First-principles data

sodium chromate (R-3), ε_biax = -1% in the (0001) plane | HSE06 hybrid DFT | computed band gap: 4.40 eV
Mg4NiO5 (C2/m), collinear up-up-down state | HSE06 hybrid DFT | computed band gap: 5.36 eV
GeCO4 (I-4) | HSE06 hybrid DFT | computed band gap: 6.93 eV
calcium hafnate (P63/mmc) | HSE06 hybrid DFT | computed band gap: 5.21 eV